Simulation summary

crystal & space group & system & method & result \\
\hline
V$_7$W & I4/mmm & - & DFT-HSE06 & volume 13 Å³ per atom \\
Rb2PdHg2Cl8 & C2/m & +2.25% shear strain between [010] and [001] & mBEEF & energy relative to the unstrained cell 0.176 meV/atom; shear stress 0.081 GPa \\